| Crystal | Theory | Remark | ΔG$_{ads}$ (harmonic approximation, 200 °C, 10 Pa) [eV] | ΔG$_{ads}$ (harmonic approximation, 300 °C, 10 Pa) [eV] | ΔG$_{ads}$ (harmonic approximation, 400 °C, 10 Pa) [eV] |
|---|---|---|---|---|---|
| MoF$_3$/Mo(111) | rev-vdW-DF2 | this method missed its lab check on binding energies | -4.73 | -4.45 | -4.17 |